crystal, symmetry, functional, result
ordered MgS₀.₆Se₀.₂Te₀.₂, "R3m, rhombohedral", MACE-MPA-0 (machine-learned potential), polycrystalline shear modulus in the Voigt-Reuss-Hill approximation 16.00 GPa; E_VRH 43.32 GPa; elastic constant C11 74.79 GPa; elastic constant C12 37.10 GPa; elastic constant C13 33.19 GPa; elastic constant C33 87.12 GPa
Cl1 Na1 O6 Ra2, "Fm3̄m, cubic", PBEsol, polycrystalline shear modulus in the Voigt-Reuss-Hill approximation 45.15 GPa; E_VRH 116.0 GPa; elastic constant C11 138.5 GPa; elastic constant C12 65.08 GPa; elastic constant C44 51.85 GPa